Calculated properties

r2SCAN+rVV10 on r2SCAN geometries run on Ir [Fm-3m], cleavage through a sheet of In on Ir sites in the (111) plane, 3.91 In per nm² or 1 per 4 primitive cells of the plane, neutral cell, cut between atomic planes 2.22 Å apart (remark: the same calculation in r2SCAN missed its lab check) finished: segregation energy per In atom from the bulk to the relaxed fracture surface (negative for an embrittler) = -1.61 eV, relative change in relaxed cleavage energy compared with the pristine crystal = -17.1 %